Compound & System & Theory & Remark & ε(+1/0) above the valence band of orthorhombic-phase Hf₀.₅Zr₀.₅O₂ [eV] \\
\hline
Zr_Si near the o-Hf₀.₅Zr₀.₅O₂(100)/a-SiO₂ interface & d = 1.1 Å from interface 1 into a-SiO₂, local coordination 4 × O & r2SCAN & one site in one model; a metastable level in HSE06; the same calculation in HSE06 missed its lab check & 0.13 \\